DFT results

[LDA] β-GaS [P6_3/mmc], iodine incorporated on the sulfur sublattice, 1 in 16 (remark: doubtful: it includes the strain energy of another functional's geometry): substitution energy = 1.6 eV
[PET-OMat-S (machine-learned potential)] Mg4La5Ag [P4/mmm], Li substituting for Ag, 1 in 4: substitution energy = 0.8 eV